Computed values

[r2SCAN+rVV10] free-standing (0001) film of 8 cation layers cut from layered hexagonal (P63/mmc) AlN, clean slab, indexed to a 3.3 × 3.3 × 4.1 Å bulk cell (remark: not checked against measurements): in-plane surface stress τ in the direction of the 3.29 Å cell vector (positive in tension) = 4.65 N/m, τ_⊥ (surface stress normal to the 3.29 Å cell edge, tension positive) = 4.65 N/m, absolute in-plane shear surface stress parallel to the 3.29 Å cell edge = 0.00 N/m